compound & case & method & remark & ¹⁷O NMR quadrupolar coupling parameter C_Q [MHz] \\
\hline
amorphous InGaZnO$_{4}$ cooled from the melt at 270 K/ps & O atom (bonded to 2 Ga and 1 Zn; to 2 Ga and 2 Zn without the defect; 3.58 Å from the defect) at an O vacancy (charge +2; the missing O was bonded to 1 In, 1 Ga and 1 Zn; nearest metals Zn at 2.1 Å, In at 2.5 Å, Ga at 3.0 Å, Ga at 3.1 Å and Ga at 3.5 Å) & LAK on r2SCAN geometries & such values missed their lab check; a learned potential made the glass & -3.03 \\